{"formula": "Mg2SiTe4", "sg": "I-42m, no. 121", "xc": "r2SCAN+rVV10", "in-plane (ab) hole effective mass [m_e]": 1.1, "c-axis hole effective mass [m_e]": 1.8}
{"formula": "CaSb2Te4", "sg": "R-3m, no. 166", "xc": "r2SCAN+rVV10", "in-plane (ab) hole effective mass [m_e]": 0.35, "c-axis hole effective mass [m_e]": 0.75}
{"formula": "Rb3KFe2O8", "sg": "P-3m1, no. 164", "xc": "r2SCAN+U", "in-plane (ab) hole effective mass [m_e]": 11, "c-axis hole effective mass [m_e]": 40}
{"formula": "Ca6Bi3P", "sg": "C2/m, no. 12", "xc": "r2SCAN+rVV10", "hole eff. mass (b direction) [m_e]": 1.9, "effective mass of holes at 4° to the bc-plane normal [m_e]": 2.1, "mh at 4° to [001] [m_e]": 4.5}
{"formula": "Rb2BO3", "sg": "P63/mmc, no. 194", "xc": "r²SCAN", "in-plane (ab) hole effective mass [m_e]": 6.4}
{"formula": "BaY2GeN4", "sg": "Cmcm, no. 63", "xc": "r²SCAN", "a-axis hole effective mass [m_e]": 0.49, "hole eff. mass (b direction) [m_e]": 20, "c-axis hole effective mass [m_e]": 36}
{"formula": "alpha-Hf(HPO4)2·H2O", "xc": "r2SCAN+rVV10", "hole eff. mass (b direction) [m_e]": 3.5}
{"formula": "Ba5Nb4O15", "sg": "P-3m1, no. 164", "xc": "r²SCAN", "in-plane (ab) hole effective mass [m_e]": 3.8, "c-axis hole effective mass [m_e]": 22}